First-principles data

## zinc blende AlN with Yb on 8.33% of the cation sites, stress-free, one quasi-random Al44Yb4N48 cell
r2SCAN+rVV10 results
average Bader charge of Al: 2.49 e
average Bader charge of Yb: 1.89 e
average Bader charge of N: -2.44 e

## B1-phase AlN with Ca occupying 8.33% and Hf occupying 8.33% of cation sites, zero external stress, random alloy modelled by one Al40Ca4Hf4N48 SQS
r2SCAN+rVV10 results
average Bader charge of Al: 2.53 e
average Bader charge of Hf: 2.40 e
average Bader charge of Ca: 1.38 e
average Bader charge of N: -2.42 e

## B3-type AlN with Er at 25% cation-site occupancy, zero external stress, random alloy modelled by one Al36Er12N48 SQS
r2SCAN+rVV10 results
average Bader charge of Al: 2.48 e
average Bader charge of Er: 1.87 e
average Bader charge of N: -2.33 e

## B1-phase AlN with Ca occupying 8.33% and Ge occupying 8.33% of cation sites, zero external stress, random alloy modelled by one Al40Ca4Ge4N48 SQS
r2SCAN+rVV10 results
average Bader charge of Al: 2.53 e
average Bader charge of Ge: 2.13 e
average Bader charge of Ca: 1.38 e
average Bader charge of N: -2.40 e

## wurtzite AlN with 33.3% In on the cation sublattice, (0001) film, in-plane biaxial strain +3%, a single quasi-random Al32In16N48 configuration
r2SCAN+rVV10 results
average Bader charge of Al: 2.49 e
average Bader charge of In: 1.55 e
average Bader charge of N: -2.17 e

## wz-AlN:Mg,Si with 8.33% Mg and 8.33% Si as percentages of all cation sites, (0001) film, in-plane biaxial strain -1%, a single quasi-random Al40Mg4Si4N48 configuration
r2SCAN+rVV10 results
average Bader charge of Al: 2.50 e
average Bader charge of Mg: 1.69 e
average Bader charge of Si: 3.15 e
average Bader charge of N: -2.49 e

## B1-phase Al0.75Sc0.25N with In occupying 4.17% of cation sites, zero external stress, random alloy modelled by one Al34Sc12In2N48 SQS
r2SCAN+rVV10 results
average Bader charge of Al: 2.53 e
average Bader charge of Sc: 1.90 e
average Bader charge of In: 1.70 e
average Bader charge of N: -2.33 e

## B1-phase AlN with Zn occupying 6.25% and Mo occupying 2.08% of cation sites, zero external stress, random alloy modelled by one Al44Zn3MoN48 SQS
r2SCAN+rVV10 results
average Bader charge of Al: 2.54 e
average Bader charge of Zn: 1.22 e
average Bader charge of Mo: 2.39 e
average Bader charge of N: -2.46 e

## wurtzite AlN with 16.7% Lu on the cation sublattice, (0001) film, in-plane biaxial strain +3%, a single quasi-random Al40Lu8N48 configuration
r2SCAN+rVV10 results
average Bader charge of Al: 2.49 e
average Bader charge of Lu: 1.96 e
average Bader charge of N: -2.40 e

## wurtzite AlN with Mg on 12.5% of the cation sites and compensating vacancies on 4.17% of the N sites, stress-free, one quasi-random Al42Mg6N46 cell
r2SCAN+rVV10 results
average Bader charge of Al: 2.49 e
average Bader charge of Mg: 1.66 e
average Bader charge of N: -2.49 e

## Zn/O co-substituted zinc-blende Al0.75Sc0.25N with cation-site Zn and anion-site O fractions of 2.08% and 2.08% respectively, zero external stress, random alloy modelled by one Al35Sc12ZnN47O SQS
r2SCAN+rVV10 results
average Bader charge of Al: 2.48 e
average Bader charge of Sc: 1.87 e
average Bader charge of Zn: 1.06 e
average Bader charge of N: -2.32 e
average Bader charge of O: -1.52 e

## dual cation-doped m-ZrO2 (P21/c) with Al on 6.25% and Gd on 6.25% of cation sites and charge-compensating vacancies on 3.12% of O sites, zero external stress, random alloy modelled by one Zr28Al2Gd2O62 SQS
r2SCAN+rVV10 results
average Bader charge of Al: 2.59 e
average Bader charge of Zr: 2.67 e
average Bader charge of Gd: 2.20 e
average Bader charge of O: -1.36 e

## Hf/C co-substituted zinc-blende AlN with cation-site Hf and anion-site C fractions of 4.17% and 4.17% respectively, zero external stress, random alloy modelled by one Al46Hf2C2N46 SQS
r2SCAN+rVV10 results
average Bader charge of Al: 2.49 e
average Bader charge of Hf: 2.18 e
average Bader charge of C: -2.67 e
average Bader charge of N: -2.47 e

## layered hexagonal (held flat) Al0.83Sc0.17N with compensating vacancies on 2.08% of the cation sites and compensating vacancies on 2.08% of the N sites, zero external stress, random alloy modelled by one Al39Sc8N47 SQS
r2SCAN+rVV10 results
average Bader charge of Al: 2.52 e
average Bader charge of Sc: 1.87 e
average Bader charge of N: -2.40 e

## layered hexagonal (held flat) AlN with Gd on 33.3% of the cation sites, clamped to the wurtzite phase's (0001) plane at +2% biaxial strain, one quasi-random Al32Gd16N48 cell
r2SCAN+rVV10 results
average Bader charge of Al: 2.48 e
average Bader charge of Gd: 1.85 e
average Bader charge of N: -2.27 e

## wurtzite Al0.83Sc0.17N with 16.7% Ga on the cation sublattice, zero external stress, random alloy modelled by one Al32Sc8Ga8N48 SQS
r2SCAN+rVV10 results
average Bader charge of Al: 2.50 e
average Bader charge of Ga: 1.65 e
average Bader charge of Sc: 1.89 e
average Bader charge of N: -2.25 e

## wurtzite AlN with Mg on 16.7% of the cation sites and Ti on 16.7% of the cation sites, stress-free, one quasi-random Al32Mg8Ti8N48 cell
r2SCAN+rVV10 results
average Bader charge of Al: 2.50 e
average Bader charge of Mg: 1.70 e
average Bader charge of Ti: 2.04 e
average Bader charge of N: -2.29 e

## wurtzite AlN with 8.33% B on the cation sublattice, (0001) film, in-plane biaxial strain +2%, a single quasi-random Al44B4N48 configuration
r2SCAN+rVV10 results
average Bader charge of Al: 2.50 e
average Bader charge of B: 2.17 e
average Bader charge of N: -2.47 e

## zinc-blende-type AlN alloyed with Ca and Ti at cation fractions of 12.5% and 12.5%, respectively, zero external stress, random alloy modelled by one Al36Ca6Ti6N48 SQS
r2SCAN+rVV10 results
average Bader charge of Al: 2.48 e
average Bader charge of Ti: 2.01 e
average Bader charge of Ca: 1.42 e
average Bader charge of N: -2.29 e

## wz-AlN:Ca,Hf with 16.7% Ca and 16.7% Hf as percentages of all cation sites, (0001) film, in-plane biaxial strain -2%, a single quasi-random Al32Ca8Hf8N48 configuration
r2SCAN+rVV10 results
average Bader charge of Al: 2.49 e
average Bader charge of Ca: 1.42 e
average Bader charge of Hf: 2.29 e
average Bader charge of N: -2.28 e

## P21/c monoclinic phase of Hf0.5Zr0.5O2 with Al dopants at 12.5% of cation sites and charge-neutralizing O vacancies at 3.12% of sites, in-plane lattice fixed to the polar phase's (001) plane at 0% biaxial strain, most stable orientation of this phase, one Hf14Zr14Al4O62 special quasirandom structure
r2SCAN+rVV10 results
average Bader charge of Al: 2.60 e
average Bader charge of Hf: 2.71 e
average Bader charge of Zr: 2.67 e
average Bader charge of O: -1.38 e

## B1-phase AlN with Ca occupying 8.33% and V occupying 4.17% of cation sites, zero external stress, random alloy modelled by one Al42Ca4V2N48 SQS
r2SCAN+rVV10 results
average Bader charge of Al: 2.53 e
average Bader charge of V: 2.05 e
average Bader charge of Ca: 1.37 e
average Bader charge of N: -2.41 e

## Y-doped layered hexagonal Al0.67Sc0.33N (16.7% of cation sites, layers held flat), zero external stress, random alloy modelled by one Al24Sc16Y8N48 SQS
r2SCAN+rVV10 results
average Bader charge of Al: 2.49 e
average Bader charge of Sc: 1.88 e
average Bader charge of Y: 1.96 e
average Bader charge of N: -2.20 e

## wurtzite Al0.67Sc0.33N with Mg on 6.25% of the cation sites and compensating vacancies on 2.08% of the N sites, zero external stress, random alloy modelled by one Al29Sc16Mg3N47 SQS
r2SCAN+rVV10 results
average Bader charge of Al: 2.49 e
average Bader charge of Sc: 1.88 e
average Bader charge of Mg: 1.67 e
average Bader charge of N: -2.28 e